Calculated properties

Q: What does r²SCAN give for the point defect Ga_Ti in alpha-Ti (No. 194) (5.56% Ga-doped)?
A: The density of states within about 0.4 eV of the Fermi level is 1.089 states/eV per atom.

Task: estimate the HSE result for the point defect Mn_Nb (6-fold site) in Nb3Si2 (No. 127) (1 out of 18).
Answer: density of states within about 0.4 eV of the Fermi level 0.391 states/eV per atom, spin polarisation near the Fermi level -1.72 %, net spin moment of the cell 4.539 μB and largest spin moment on one atom 3.968 μB

Task: estimate the rSCAN result for TiW2Mn (P4/nmm).
Answer: density of states within about 0.4 eV of the Fermi level 0.581 states/eV per atom

Task: estimate the r²SCAN result for ordered TiTa0.5Nb0.5O4 (No. 8).
Answer: density of states within about 0.4 eV of the Fermi level 0.554 states/eV per atom

Q: What does GGA-PBEsol give for the point defect Mg_Ni in MnNiN2 (No. 122) (1 out of 8)?
A: The density of states within about 0.4 eV of the Fermi level is 0.680 states/eV per atom.

Task: estimate the r2SCAN-L result for AuCu2GaS4 (No. 121).
Answer: density of states within about 0.4 eV of the Fermi level 0.604 states/eV per atom

Task: estimate the GGA-PBEsol result for the neutral point defect V_Ge (4-fold site) in Sr2ZnGa4Ge3 (No. 115) (40 atoms/cell).
Answer: density of states within about 0.4 eV of the Fermi level 0.302 states/eV per atom

Q: What does r²SCAN give for the point defect S_Te (site 5 of 7) in ordered Hf0.25Zr0.75Se0.25Te1.75 (No. 6) (1 out of 14)?
A: The density of states within about 0.4 eV of the Fermi level is 0.196 states/eV per atom.